crystal, symmetry, case, method, remark, result
hexagonal La2O3, P-3m1, "Fe on La's site, charge +1, spin 3, about Cs symmetry", HSE06, -, net spin on all the Fe atoms 4.19 electrons; net spin on all the La atoms 0.02 electrons; net spin on all the O atoms 1.79 electrons
β-Ga₂O₃, #12, "nearest-neighbor Fe_Ga–Mg_Ga pair, +1 charge state, spin-3/2, at Ga sites with 6 and 6 O neighbors at average distances of 2.00 and 2.00 Å respectively, near-C1 symmetry", HSE06, the ground state is unsure, net spin on all the Fe atoms 2.86 electrons; net spin on all the Ga atoms 0.03 electrons; net spin on all the Mg atoms 0.00 electrons; net spin on all the O atoms 0.11 electrons